First-principles data

a-Si0.94Ti0.06OxNy (N/(N+O) = 0.09) by hybrid DFT (HSE06) (remark: a learned potential made the glass) => calculated gap with tail states 4.17 eV
a-Si-Al-O (cation ratio Si:Al = 68:32) by DFT (r2SCAN) (remark: a learned potential made the glass) => calculated gap with tail states 4.76 eV
glassy SiO2–TiO2 (93 mol% SiO2, 7 mol% TiO2) by DFT (r2SCAN) (remark: a learned potential made the glass) => calculated gap with tail states 4.18 eV
a-Si0.74Y0.26OxNy (N/(N+O) = 0.21) by DFT (r2SCAN) (remark: a learned potential made the glass) => calculated gap with tail states 3.80 eV